DFT results

DFT-PBEsol gives NbMoCr₂C₂ [Pm] an incompressibility of 282 GPa.

PET-OMAD-S (machine-learned potential) predicts that Hf₃TaP₄ [P3m1] has a cell volume per atom of 17 Å3/atom.

LAK predicts that Sr₂Pt₄Si₃ [I4̄m2] has an electronic density of states near the Fermi level (within about 0.2 eV) of 0.592 states/eV per atom.

DFT-PBEsol predicts that Au₅Al₂ [I4/mmm] (at 2.5 GPa) has a cell volume per atom of 16 Å3/atom.

rVV10 predicts that face-centered cubic argon (at 6 GPa) has a cell volume per atom of 24 Å3/atom.

PET-MAD-S 1.6 (machine-learned potential) gives Sr₂PtAg [R3m] an enthalpy of formation of -0.5 eV atom⁻¹.

LDA+U predicts that Cu₂SiSe₃ [Cc] has an effective mass of electrons of 0.09 mₑ.

r2SCAN+rVV10 gives tetragonal bismuth ferrite (under uniaxial strain of +2.4% in the [110] direction, other dimensions fixed) an average nearest-neighbour interatomic distance of 1.991 Å, a shortest Fe–neighbor distance in the first coordination shell of 1.831 Å and a longest Fe bond length in the first coordination shell of 1.989 Å.

PBEsol+DMFT predicts that FePt5 [C2/m] (-1% biaxial strain in the (100) plane) has a highest long-lived on-site d-electron moment in the paramagnetic (PM) phase of 2.823 Bohr magnetons and a largest instantaneous d-shell moment m_inst of 2.973 Bohr magnetons.

DFT-PBEsol gives La2FeO4 [I4/mmm] a reflectance at 589 nm of 9.153 %, a refractive index at a wavelength of 589 nm of 1.710, a k at 589 nm of 0.430, a refractive index at a wavelength of 193 nm of 2.441 and a k at 193 nm of 1.200.

DFT-HSE06 predicts that TiPt₃Au₂ [Cmmm] has a computed band gap of 0.0 eV.

PET-OMat-S (machine-learned potential) predicts that ZnHg₄SeTe₄ [Imm2] has a cell volume per atom of 34 Å3/atom.